{"formula": "amorphous oxide of In and Ga in the atomic ratio 1:1", "case": "In atom (bonded to 6 O at 2.10 to 2.25 Å), defect-free, quenched sample 7", "xc": "r2SCAN", "remark": "such values missed their lab check, which had only other elements; a learned potential made the glass", "quadrupole coupling constant C_Q of ¹¹⁵In [MHz]": 60, "quadrupolar asymmetry parameter η_Q": 0.54}
{"formula": "amorphous oxide of In and Zn in the atomic ratio 5:1", "case": "In atom (neighbours O at 2.07, 2.08, 2.35 and 2.41 Å; H at 1.81 Å; nearest metal In at 3.22 Å; 1.81 Å from the defect) at an O vacancy with one H 2.8 Å away (charge -1; as H on metal; the missing O was bonded to 2 In and 1 Zn; the metals nearest to the vacant site are In at 1.8 Å, Zn at 1.9 Å, In at 2.5 Å, Zn at 2.7 Å and In at 3.6 Å)", "xc": "LAK on r2SCAN geometries", "remark": "such values missed their lab check, which had only other elements; a learned potential made the glass; it may ionize in a larger cell; metals trap two of the electrons, and in HSE06 such forms are almost never as stable as charge +1", "quadrupole coupling constant C_Q of ¹¹⁵In [MHz]": 339, "quadrupolar asymmetry parameter η_Q": 0.37}